Calculated properties

Cu3Sc4O8 [R-3m] was studied in r²SCAN (remark: the magnetic order is undecided), where its total magnetic moment per atom equals 0.07 Bohr magnetons per atom. LiGeO₂F [Pbca] was studied in r2SCAN+rVV10, where its total magnetic moment per atom equals 0.00 Bohr magnetons per atom. Within r2SCAN+rVV10, PdPtSb₂Se₂ [Pca2₁] is found to have a total magnetic moment per atom of 0.00 Bohr magnetons per atom. ScTiN [C2/m] was studied in r²SCAN, where its total magnetic moment per atom equals 0.00 Bohr magnetons per atom. Within r2SCAN+rVV10, Cs₂AuH₂ [P4/mnc] (remark: the magnetic order is undecided) is found to have a total magnetic moment per atom of 0.08 Bohr magnetons per atom. bismuth iron garnet (BIG) was studied in r2SCAN+U, where its total magnetic moment per atom equals 0.25 Bohr magnetons per atom. WAlC₂ [P6₃/mmc] was studied in r²SCAN, where its total magnetic moment per atom equals 0.00 Bohr magnetons per atom. Within r²SCAN, CsB₃C₂N₂ [P-6] is found to have a total magnetic moment per atom of 0.00 Bohr magnetons per atom. Within r2SCAN+rVV10, AgZnSeBr [Pca21] is found to have a total magnetic moment per atom of 0.00 Bohr magnetons per atom. Within HSE06+D3, Na₇AsS₂ [Cmcm] is found to have a total magnetic moment per atom of 0.00 Bohr magnetons per atom. ScWB3 [Cmcm] was studied in r²SCAN, where its total magnetic moment per atom equals 0.00 Bohr magnetons per atom. Within r2SCAN+rVV10, caesium auride [Fm-3m] is found to have a total magnetic moment per atom of 0.00 Bohr magnetons per atom. Within r2SCAN+rVV10, rubidium lead trichloride [Pnma] is found to have a total magnetic moment per atom of 0.00 Bohr magnetons per atom. lithium metaarsenate [C2/c] was studied in HSEsol, where its total magnetic moment per atom equals 0.00 Bohr magnetons per atom. Mg₂NiN₂ [R-3m] was studied in r2SCAN+rVV10 (remark: the magnetic order is undecided), where its total magnetic moment per atom equals 0.00 Bohr magnetons per atom. Within r²SCAN, ZnAlPS [Pna2₁] is found to have a total magnetic moment per atom of 0.00 Bohr magnetons per atom.